crystal  symmetry  case  method  remark  result
AlN(0001) with 3/4 ML of F (1 ML = one per top-layer Al atom)  -  surface F atom (bonded to Al; level with the adsorbate-free surface's top heavy atom; one of 3 alike) beside intact adsorbed EtOH, surface coverage 1.00 nm⁻²  r2SCAN+rVV10  the slab has an unscreened polarization field; a bond of the surface opens  F–Al bond length 1.67 Å
AlH(CH₃) on Al/Co-terminated CoAl(110) in the presence of preadsorbed PF₃ (3.3 × 10¹⁴ cm⁻²)  -  lateral cell area: 0.91 nm²  rev-vdW-DF2  this method missed its lab check on clean surfaces; a bond is so stretched that an adsorbate may be little more than its pieces  formation energy referenced to solid aluminum and CH₄ gas -1.65 eV; change in adsorption energy relative to the clean surface (positive = weaker binding) -0.10 eV
beta-Ga₂O₃  -  lithium–calcium complex (Li_Ga–Ca_Ga), most favourable atomic arrangement for each defect charge  HSE06 hybrid DFT  the supercell may bias an open shell's anisotropy; not checked against measurements  P_min (q = -2, E_F at VBM), lowest principal value of the elastic dipole tensor P_ij (P > 0 for expansion) 10.5 eV; middle of the three eigenvalues of the elastic dipole P, charge state q = -2, Fermi level pinned at the VBM, P > 0 for expansion 15.4 eV; largest principal value of the elastic dipole tensor in charge state -2 with the Fermi level at the VBM (positive for lattice expansion) 18.5 eV
non-crystalline Ga-Zn oxide of metal composition Ga:Zn = 1:2  -  Zn atom (bonded to 4 O; 3.77 Å from the defect) at interstitial H (charge +1; as a hydroxyl; nearest metals Ga at 2.5 Å, Zn at 2.5 Å, Zn at 2.8 Å, Ga at 3.0 Å and Zn at 3.3 Å)  HSE06 on r2SCAN geometries  such values missed their lab check; a learned potential made the glass; includes a lasting rearrangement of the glass  ⁶⁷Zn quadrupole coupling constant (C_Q) 28.9 MHz
4H-SiC  -  phosphorus–chlorine complex (P_Si–Cl_C), 4H polytype, charge -1, spin 1/2, on the hexagonal site of C and the quasi-cubic site of Si, about C1 symmetry, nucleus: Si with 4 C at 1.88 to 1.90 Å, 2.67 Å from the atom with the most spin  DD-PBE0 on HSE06 geometries  the isotropic part lacks core polarization  ²⁹Si isotropic hf coupling (A_xx + A_yy + A_zz)/3 -2.77 MHz; anisotropic HF interaction constant b for ²⁹Si (defined by A∥ = a + 2b) -2.00 MHz
Mn substituting for Sc at the Σ3 (112)[1-10] symmetric tilt grain boundary in L12 Al3Sc  -  1.22 solute atoms per nm²  LDA + Landauer transport  the same calculation in r2SCAN missed its lab check on pure metals' clean boundaries; what a magnetic solute adds depends strongly on the functional; may not be converged  increase in resistance-area product over the clean boundary 0.17 fΩ m²; specific resistance 1.90 fΩ m²; R̄ 51.7 %; Landauer–Büttiker conductance per unit area 0.2717 ×10¹⁵ S/m²
Si  -  chlorine in an interstitial position, charge 0, spin 1/2, about C2 symmetry, nucleus: Si with 4 Si at 2.34 to 2.36 Å, 5.43 Å from the atom with the most spin, mean of 2 alike  PBEsol on HSE06 geometries  the cell is far too small for this state; sensitive to the k-mesh  net unpaired spin inside the atomic Voronoi polyhedron 0.009 electrons
Co  Fm-3m  A-step kink (close-packed edge, square microfacet) on (111) terraces, unreconstructed, from vicinal (9 7 13), kink spacing 6.1 Å, terrace width 8.2 Å, averaged over Co atoms with coordination number 10 (cutoff 2.94 Å)  DFT (PBEsol)  -  outward relaxation perpendicular to the vicinal surface relative to the bulk-terminated position 0.04 Å; mean bond strain with respect to the bulk crystal -0.2 %; mean energy of the filled d states (E_F set to zero) -2.13 eV; atomic moment μ_at 1.68 Bohr magnetons
Cu  Fm-3m  substitutional Ru-Ti pair (both on Cu sites), supercell of 108 sites, pair distance 4.40 Å, ideal sites 4.37 Å apart, 2 shared host neighbours  r2SCAN meta-GGA  -  shortest Ti-Cu interatomic distance 2.56 Å; offset Δr(Ti) from the lattice site 0.01 Å
GaEt3 adsorbed on α-cristobalite SiO2(101) with 4.9 F per nm²  -  coverage 0.61 per nm², intact  ωB97M-V//r2SCAN+rVV10  not checked against measurements  energy of adsorption, negative when adsorption is favorable -0.63 eV
amorphous HfO2 with 6.7 OH per nm², then modified (added HCl: 5.0 per nm²)  -  recoil ejection of HfCl3 from the surface, HfCl₃ kicked as a unit along the outward surface normal, shared ligands included, bound by 4 Hf-O and 1 Cl-Hf bonds, Hf 1.85 Å below the topmost atom, 1.19 nm² supercell, T = 0 K  r2SCAN molecular dynamics  not checked against measurements; a learned potential made the glass  estimated outward kinetic energy of the ejected HfCl₃(OH) after a recoil of 8.602 eV 0.42 eV; estimated outward kinetic energy of the ejected HfCl₃(OH) after a recoil of 9.075 eV 0.93 eV; estimated outward kinetic energy of the ejected HfCl₃(OH) after a recoil of 11.95 eV 3.29 eV; estimated outward kinetic energy of the ejected HfCl₃(OH) after a recoil of 19.91 eV 10.79 eV
ordered Ga₀.₇₅Al₀.₂₅P  P-43m  substitutional beryllium on the aluminum site, ordered compound, μ_i set to the pure elements  rev-vdW-DF2 with HSE06 band edges  not checked against measurements  E_form (E_F at midgap) 0.46 eV; favored charge state for the Fermi level at the gap center -1 e
clean w-ZnO(10-10)  -  reaction AlMe2* → AlMe* + Me* (further dissociation; following AlMe3 → AlMe2* + Me*; the grafted Al is bonded to two O and one Zn of the surface), lateral cell area of 1.34 nm²  transition-state theory on ωB97M-V//r2SCAN+rVV10  not checked against measurements  log10 of the rate coefficient for crossing the barrier, in s⁻¹, at 100 °C 5.5; log10 of the rate coefficient for crossing the barrier, in s⁻¹, at 200 °C 7.4; log10 of the rate coefficient for crossing the barrier, in s⁻¹, at 300 °C 8.6; log10 of the rate coefficient for crossing the barrier, in s⁻¹, at 400 °C 9.4
Zr adatom on a free-standing 1T-PtSe₂ monolayer with a nearest-neighbour Se divacancy across the layer, one vacancy in the top and one in the bottom face  -  -  r2SCAN+rVV10  not checked against measurements; may not be converged; assumes that the spin changes freely; leaving the opening costs more  activation energy for penetration of the sheet from the site where it lands 0.86 eV
CO on Mo(110) with 11.6 preadsorbed C atoms per nm²  -  lateral cell area: 1.12 nm²  rev-vdW-DF2  this method missed its lab check on clean surfaces; the surface itself rearranges; the layer rearranges into a lower form than its reference; the search may have missed a lower arrangement of the layer; may include a further rebuilding of the surface  E_ad (negative = bound) -1.80 eV; change in adsorption energy relative to the clean surface (positive = weaker binding) 0.17 eV
near-interface H interstitial in the o-Hf₀.₅Zr₀.₅O₂(100)/a-Al₂O₃ stack  -  0.9 Å into the orthorhombic Hf0.5Zr0.5O2 from interface 2, bonded to 1 O at charge +1, bonded to 1 Al + 1 Hf + 1 Zr at charge -1  TASK  one site in one model; a metastable level in HSE06; the H stays a proton, with its electrons on the stack's own atoms; the same calculation in HSE06 missed its lab check  ε(+1/0) − E_VBM (orthorhombic Hf₀.₅Zr₀.₅O₂) 4.82 eV; ε(0/-1) − E_VBM (orthorhombic Hf₀.₅Zr₀.₅O₂) 1.11 eV